Computed values

Formula & System & Method & Remark & Result \\
\hline
hydroxylated α-Al2O3(0001), with 15.3 bridging OH per nm² & reaction O-SiH2(NHtBu)* + H2O → O-SiH2(OH)* + tBuNH2 (co-reactant's ligand exchange; following O-H* + SiH2(NHtBu)2 → O-SiH2(NHtBu)* + tBuNH2; the grafted Si is bonded to one O of the surface), 1.37 nm² cell & transition-state theory on rev-vdW-DF2//r²SCAN+rVV10 & r2SCAN+rVV10 missed its lab check on barriers & log10 of the rate constant of crossing the barrier in s⁻¹ (from the adsorbed state, 300 °C) 3.3; log10 of the rate constant of crossing the barrier in s⁻¹ (from the adsorbed state, 400 °C) 4.5 \\
otherwise clean Si0.5Ge0.5(001)-(2×1) coherently strained to Si (−2.0% strain) & reaction SiHCl2* → SiHCl* + Cl* (decomposition of an adsorbed fragment; the group's Cl moves to a surface Si atom that is three or more bonds from its site, and its Si atom bonds to a surface Si atom that is two bonds from its site) at the two atoms of one dimer (Si-SiHCl2 and Si-H), 2.36 nm² supercell & transition-state theory on rev-vdW-DF2//r²SCAN+rVV10 & r2SCAN+rVV10 missed its lab check on barriers; a state with two lone dangling bonds may have a lower, spin-polarized form; one random arrangement of the alloy & log10 of the rate constant of crossing the barrier in s⁻¹ (400 °C) 8.0; log10 of the rate constant of crossing the barrier in s⁻¹ (600 °C) 9.0; log10 of the rate constant of crossing the barrier in s⁻¹ (800 °C) 9.7; log10 of the rate constant of crossing the barrier in s⁻¹ (1000 °C) 10.1 \\
mono-H-terminated Ge(110), one H per top-layer Ge & etch step (*Ge)(*GeH)2GeI + I(g) → (*GeH)2GeI2 + *Ge• (I• breaking the Ge-Ge back bond), 1.36 nm² supercell & transition-state theory on HSE06-D3(BJ)//r²SCAN+rVV10 & this method missed its lab check on barriers; its electronic state is in doubt; semilocal DFT tends to lower or remove radicals' barriers & log10 of the rate constant of crossing the barrier in s⁻¹ (from the adsorbed state, 25 °C) 3.7; log10 of the rate constant of crossing the barrier in s⁻¹ (from the adsorbed state, 250 °C) 7.6; log10 of the rate constant of crossing the barrier in s⁻¹ (from the adsorbed state, 600 °C) 9.7 \\
silanol-terminated alpha-cristobalite SiO2 (101) surface, 4.9 OH nm⁻², all single silanols & etch step (*NH)3SiF + HF(g) + HF(g) → (*NH)2SiF2 + *NH2 + HF(g) (HF breaking the Si-N back bond, with a second HF as the proton's relay; NH in place of three of the site's O neighbours), 1.63 nm² supercell & transition-state theory on RPBE//r²SCAN+rVV10 & r2SCAN+rVV10 missed its lab check on barriers; a higher saddle may lie on the way; the products lie above the transition state; the saddle covers only a later part of the step; this method's largest rise lies between other states & log10 of the rate constant of crossing the barrier in s⁻¹ (from the adsorbed state, 25 °C) 4.3; log10 of the rate constant of crossing the barrier in s⁻¹ (from the adsorbed state, 250 °C) 7.8; log10 of the rate constant of crossing the barrier in s⁻¹ (from the adsorbed state, 600 °C) 9.7 \\
adsorbate-free Si(001)-(2×1) & reaction PH2C(CH3)3(g) → PHC(CH3)3* + H* (dissociative adsorption) at neighbouring atoms of two dimers in one row (bare Si and bare Si), 2.36 nm² supercell & transition-state theory on HSE06-D3(BJ)//r²SCAN+rVV10 & r2SCAN+rVV10 missed its lab check on barriers; the path was followed in a higher electronic state & log10 of the rate constant of crossing the barrier in s⁻¹ (from the adsorbed state, 400 °C) 7.7; log10 of the rate constant of crossing the barrier in s⁻¹ (from the adsorbed state, 600 °C) 9.0; log10 of the rate constant of crossing the barrier in s⁻¹ (from the adsorbed state, 800 °C) 9.7; log10 of the rate constant of crossing the barrier in s⁻¹ (from the adsorbed state, 1000 °C) 10.3 \\
GaN (0001) terminated by OH on 75% of the top Ga sites and H2O on the other 25% & reaction O-H* + AlMe3 → O-AlMe2* + CH4 (first ligand exchange), 1.05 nm² supercell & transition-state theory on r²SCAN+rVV10 & this method missed its lab check on barriers; other bonds change too; the polar slab has an unscreened field & log10 of the rate constant of crossing the barrier in s⁻¹ (from the adsorbed state, 100 °C) 9.2; log10 of the rate constant of crossing the barrier in s⁻¹ (from the adsorbed state, 200 °C) 10.0; log10 of the rate constant of crossing the barrier in s⁻¹ (from the adsorbed state, 300 °C) 10.5; log10 of the rate constant of crossing the barrier in s⁻¹ (from the adsorbed state, 400 °C) 10.9 \\
Mo(110) with 3.6 Cl/nm² on the terrace & etch step *MoCl + *Cl → MoCl2(g) (the Mo is an adatom, and takes Cl from the terrace), 1.12 nm² supercell & transition-state theory on rev-vdW-DF2//r²SCAN+rVV10 & not checked against measurements; a higher saddle may lie on the way; the products lie above the transition state & log10 of the rate constant of crossing the barrier in s⁻¹ (25 °C) 8.1; log10 of the rate constant of crossing the barrier in s⁻¹ (250 °C) 10.2; log10 of the rate constant of crossing the barrier in s⁻¹ (600 °C) 11.3 \\
monoclinic HfO2(-111) hydroxylated to 2.3 terminal OH/nm² and 2.3 bridging OH/nm² & reaction O-H* + Ge2H6 → O-GeH3* + GeH4 (first ligand exchange; GeH3 = germyl), cell area 1.31 nm² & transition-state theory on r²SCAN+rVV10 & this method missed its lab check on barriers & log10 of the rate constant of crossing the barrier in s⁻¹ (from the adsorbed state, 300 °C) 2.0; log10 of the rate constant of crossing the barrier in s⁻¹ (from the adsorbed state, 400 °C) 3.5 \\
a-Si3N4 with 4.3 NH2/nm² and 4.3 NH/nm² & etch step (*N)Si(OH)3 + H2O(g) + H2O(g) → *NH + H2O(g) + Si(OH)4(g) (H2O breaking the last Si-N back bond, with a second H2O as the proton's relay; once the site has reacted with 2 H2O), reacting Si initially has nearest neighbors O at 1.62, 1.64 and 1.64 Å and N at 1.75 Å and loses its bond to the one at 1.75 Å, 1.16 nm² cell & transition-state theory on RPBE//r²SCAN+rVV10 & r2SCAN+rVV10 missed its lab check on barriers; a higher saddle may lie on the way; a lower path may exist; its edge-sharing tetrahedra may be unusually reactive; one patch of a glass that a learned potential made; one site of one small amorphous model; the surface is metastable, as it has a lower form & log10 of the rate constant of crossing the barrier in s⁻¹ (from the adsorbed state, 25 °C) -32.8; log10 of the rate constant of crossing the barrier in s⁻¹ (from the adsorbed state, 250 °C) -14.1; log10 of the rate constant of crossing the barrier in s⁻¹ (from the adsorbed state, 600 °C) -4.2 \\
otherwise clean (10-10)-oriented GaN surface & reaction H* + H* → H2(g) (recombinative desorption) at two bonded surface atoms (B-H and N-H), 1.32 nm² supercell & transition-state theory on ωB97M-V//r²SCAN+rVV10 & r2SCAN+rVV10 missed its lab check on barriers & log10 of the rate constant of crossing the barrier in s⁻¹ (700 °C) 2.8; log10 of the rate constant of crossing the barrier in s⁻¹ (900 °C) 4.6; log10 of the rate constant of crossing the barrier in s⁻¹ (1100 °C) 5.9 \\
hydroxylated MgO(111), with 13.1 bridging OH per nm² & reaction O-H* + Si2Cl6 → O-Si(SiCl3)Cl2* + HCl (first ligand exchange; SiCl3 = trichlorosilyl), cell area 0.91 nm² & transition-state theory on r²SCAN+rVV10 & this method missed its lab check on barriers & log10 of the rate constant of crossing the barrier in s⁻¹ (from the start of the path, 400 °C) 8.3 \\
bare W(110) surface & reaction Cl* + AlMe2* → AlMe2Cl (ligand's removal by a reducing agent's fragment; following AlMe2Cl → AlMe2* + Cl*; the grafted Al is bonded to four W of the surface), 1.13 nm² supercell & transition-state theory on RPBE//r²SCAN+rVV10 & not checked against measurements; the products lie above the transition state; the starting surface has a lower form & log10 of the rate constant of crossing the barrier in s⁻¹ (100 °C) 7.7; log10 of the rate constant of crossing the barrier in s⁻¹ (200 °C) 8.6; log10 of the rate constant of crossing the barrier in s⁻¹ (300 °C) 9.3; log10 of the rate constant of crossing the barrier in s⁻¹ (400 °C) 9.7 \\
(10-10)-oriented AlN surface, otherwise free of adsorbates & reaction SiH3* → SiH2* + H* (decomposition of an adsorbed fragment; the group's H moves to a surface Al atom that is three or more bonds from its site, and its Si atom bonds to a surface N atom that is two bonds from its site) at two bonded surface atoms (Al-H and N-SiH3), cell area 1.23 nm² & transition-state theory on HSE06-D3(BJ)//r²SCAN+rVV10 & r2SCAN+rVV10 missed its lab check on barriers & log10 of the rate constant of crossing the barrier in s⁻¹ (1100 °C) 8.2; log10 of the rate constant of crossing the barrier in s⁻¹ (1350 °C) 8.9; log10 of the rate constant of crossing the barrier in s⁻¹ (1600 °C) 9.5 \\
RuAl(110) with 4.0 F per nm² on the terrace & etch step *RuF2 + *F → RuF3(g) (the Ru is an adatom, and takes F from the terrace), 1.00 nm² supercell & transition-state theory on rev-vdW-DF2//r²SCAN+rVV10 & not checked against measurements; a higher saddle may lie on the way; its electronic state is in doubt; r2SCAN+rVV10's magnetism here may be an artefact; the products lie above the transition state & log10 of the rate constant of crossing the barrier in s⁻¹ (25 °C) -4.2; log10 of the rate constant of crossing the barrier in s⁻¹ (250 °C) 3.1; log10 of the rate constant of crossing the barrier in s⁻¹ (600 °C) 7.1 \\
H/Ge(110) surface, H-covered everywhere but the reaction site & reaction I* + H* → HI(g) (recombinative desorption) at two bonded surface atoms (Ge-I and Sn-H), 1.36 nm² supercell & transition-state theory on r²SCAN+rVV10 & this method missed its lab check on barriers; the products lie above the transition state & log10 of the rate constant of crossing the barrier in s⁻¹ (300 °C) -0.7; log10 of the rate constant of crossing the barrier in s⁻¹ (400 °C) 1.3; log10 of the rate constant of crossing the barrier in s⁻¹ (500 °C) 2.9 \\
Pd(111) with 1.0 Br/nm² on the terrace & etch step *Pd + *Br → PdBr(g) (the Pd is an adatom, and takes Br from the terrace), 1.05 nm² supercell & transition-state theory on r²SCAN+rVV10 & not checked against measurements; a higher saddle may lie on the way; r2SCAN+rVV10's magnetism here may be an artefact; the products lie above the transition state & log10 of the rate constant of crossing the barrier in s⁻¹ (25 °C) 10.1; log10 of the rate constant of crossing the barrier in s⁻¹ (250 °C) 11.1; log10 of the rate constant of crossing the barrier in s⁻¹ (600 °C) 11.6 \\